Computed values

1. MoSTe in R3m, no. 160, 2D slab, 2 layers: WC (remark: doubtful) electron work function 5.88 eV
2. Sc2InGaN4 in P4/mmm, no. 123, (110) face, 6.7 Å film: DFT-PBEsol electron work function 4.16 eV
3. BeOs2Si, (110)-oriented slab, about 8 Å thick (on the ordered crystal's own axes), with V for the outermost Be: DFT-PBEsol electron work function 4.90 eV
4. Mg3Cd, (10-11) film, about 7 Å thick: revPBE electron work function 3.16 eV
5. L10 PdNi in P4/mmm, (110) surface, 3.8 Å film: DFT-PBEsol electron work function 5.16 eV
6. B20 manganese monosilicide, (001) face, 6.7 Å film: DFT-PBEsol electron work function 4.39 eV
7. orthorhombic tungsten diphosphide, (010) face, 22.4 Å film: DFT-PBE electron work function 4.91 eV
8. Zr2NbN3 in Immm, no. 71, (010) face, 4.5 Å film: DFT-PBE electron work function 2.63 eV
9. PtTe in R-3m, no. 166, (10-11) face, 6.8 Å film: DFT-PBE electron work function 4.23 eV
10. TiGeSi in C2/c, no. 15, (001) face, 6.5 Å film: DFT (LDA) electron work function 4.21 eV
11. RuNiAl2 in P4/mmm, no. 123, (110) face, 8.4 Å film: DFT-PBE electron work function 4.80 eV
12. Li4Cu2AgAl in R-3m, no. 166, (11-20) face, 4.2 Å film: DFT-PBEsol electron work function 2.93 eV
13. NbSSe, Bi substituting for Se in a sheet, 1 in 12: DFT-PBEsol (remark: doubtful) electron work function 5.28 eV
14. TaW, (100) film, about 11 Å thick, with Nb for the outermost Ta: DFT (LDA) electron work function 4.22 eV
15. CoCu in Pmmn, no. 59, (001) face, 15.0 Å film: DFT-PBEsol electron work function 4.45 eV
16. PdNiSi in P-62m, (10-10) surface, 5.3 Å film: DFT-PBE electron work function 4.67 eV
17. 1T-iron(II) chloride in P-3m1, no. 164, 2D slab, 4 layers: rev-vdW-DF2 electron work function 5.69 eV
18. Sc2SeTe2 in R-3m, no. 166, 2D slab, 3 layers: PBE+D3(BJ) electron work function 5.11 eV
19. NiAgIn3 in P3m1, no. 156, (11-20) face, 9.3 Å film: DFT (LDA) electron work function 4.51 eV
20. Co2GeSi in P21, (100) surface, 9.1 Å film: DFT (LDA) electron work function 4.81 eV
21. Si3C in Pmn21, (100) surface, 5.0 Å film: DFT-PBEsol electron work function 4.55 eV
22. bismuth (Bi), (11-20)-oriented slab, about 9 Å thick: DFT-PBE electron work function 4.07 eV
23. ferrous iodide (FeI2), Ga_Fe center in a sheet, under +0.5% of biaxial strain in its plane, 25% Ga: DFT-PBEsol (remark: not the ground state) electron work function 4.78 eV
24. YSn3 in Pm-3m, no. 221, (111) face, 10.6 Å film: DFT (r2SCAN) electron work function 3.87 eV
25. WMoTe4 in Pmn21, sheet, 1 layer: r2SCAN+D3(BJ) electron work function 4.64 eV
26. Hf2Ni3Si4 in Cmce, (110) surface, 7.2 Å film: DFT (r2SCAN) electron work function 4.46 eV
27. Sn2Ge2H, 2D slab, with F for the outermost H: DFT-PBEsol electron work function 7.23 eV
28. ordered Ga0.5Al0.5Sb in R3m, no. 160, (11-20) face, 6.5 Å film: DFT-PBE electron work function 4.73 eV
29. FeTeS in Pmn21, (010) surface, 19.4 Å film: DFT (r2SCAN) (remark: doubtful) electron work function 5.11 eV
30. ThCoSi3 in I4mm, no. 107, (100) face, 12.4 Å film: optB86b-vdW electron work function 4.08 eV
31. Fe3CoB2 in Fmm2, no. 42, (110) face, 3.5 Å film: DFT (r2SCAN) electron work function 4.15 eV
32. Hf2TiN3 in Immm, no. 71, (001) face, 4.7 Å film: DFT-PBE electron work function 3.72 eV